Computed values

crystal  system  theory  remark  C_Q(⁶⁷Zn) [MHz]
a-InGaZnO4 at a low density of 5.24 g/cm³  Zn atom (bonded to 4 O; 3.50 Å from the defect) at interstitial H (charge +1; as a hydroxyl; nearest metals Zn at 2.5 Å, Zn at 2.6 Å, Zn at 2.6 Å, In at 2.7 Å and In at 3.2 Å)  LAK on r2SCAN geometries  such values missed their lab check; a learned potential made the glass; includes a lasting rearrangement of the glass  20.7